At the LDA level, ZrO₂ (polar orthorhombic, No. 29) doped with Ge and Sn on 6.25% and 6.25% of the cation sites respectively (σ = 0, single SQS configuration, Zr₂₈Ge₂Sn₂O₆₄) (remark: not checked against measurements; uncertain, as one strain is very soft) shows a bulk modulus K (VRH) of 198 GPa and an isotropic aggregate shear modulus, (G_V + G_R)/2 of 93 GPa.
At the r2SCAN+rVV10 level, tetragonal P42/nmc Hf₀.₅Zr₀.₅O₂ with Ho substituting 12.5% of the cation sites and charge-compensating vacancies on 3.12% of the O sites (σ = 0, single SQS configuration, Hf₁₄Zr₁₄Ho₄O₆₂) (remark: not checked against measurements) shows a bulk modulus K (VRH) of 194 GPa and an isotropic aggregate shear modulus, (G_V + G_R)/2 of 69 GPa.